* monoclinic digallium triselenide: r2SCAN mean electron effective mass 0.18 electron masses